Calculated properties

We ran r²SCAN on Fe3Co4Pt [I4/mmm] (remark: doubtful: it includes the strain energy of another functional's geometry) and found that its formation enthalpy is -0.13 eV atom⁻¹.

When AgRu3Si2 [P6/mmm] is calculated with SCAN (remark: doubtful: it includes the strain energy of another functional's geometry), the formation enthalpy is 0.11 eV atom⁻¹.

When Cs2AgBiSb2 [P-4m2] is calculated with PBEsol, the formation enthalpy is -0.26 eV atom⁻¹.

When PtLi4 [Im-3m] is calculated with PET-OMat-S (machine-learned potential), the formation enthalpy is -0.22 eV atom⁻¹.

We ran LAK on W2MoTiSi5 [Cm] and found that its formation enthalpy is -0.21 eV atom⁻¹.

When CeIr5 [P6/mmm] is calculated with r2SCAN+SOC, the formation enthalpy is -0.39 eV atom⁻¹.

When InGaAlN3 [P3m1] is calculated with PET-OMat-S (machine-learned potential), the formation enthalpy is -0.55 eV atom⁻¹.

When ScSnSe2I [I-4m2] is calculated with r²SCAN (remark: doubtful: it includes the strain energy of another functional's geometry), the formation enthalpy is -1.03 eV atom⁻¹.

When Li5HfNAs2 [P4/mmm] is calculated with LDA, the formation enthalpy is -0.88 eV atom⁻¹.

When TiSiC2 [P3m1] is calculated with MACE-MPA-0 (machine-learned potential), the formation enthalpy is -0.12 eV atom⁻¹.

We ran PBEsol on Sc2GaAlO6 [P-6m2] and found that its formation enthalpy is -3.09 eV atom⁻¹.

We ran revPBE on Hf3Ta3C4 [P3m1] (remark: doubtful: it includes the strain energy of another functional's geometry) and found that its formation enthalpy is -0.56 eV atom⁻¹.